First-principles data

1. InGaAlP3 in Cc, (010) face, 17.8 Å film: HISS computed band gap 2.20 eV
2. NaGaO2, (010) film, about 7 Å thick: HISS computed band gap 4.90 eV
3. LiAuS2 in C2/m, (110) surface, 12.6 Å film: SCAN computed band gap 0.82 eV
4. Bi2O2Se in C2/c: HSE06 hybrid DFT computed band gap 1.92 eV